## InBAsSb [R3m], at 3 GPa
GGA-PBEsol results
V/N: 20 A^3/atom

## W2Mo5N7 [P-6m2], +3% biaxial strain in the (0001) plane
r²SCAN results
V/N: 11 A^3/atom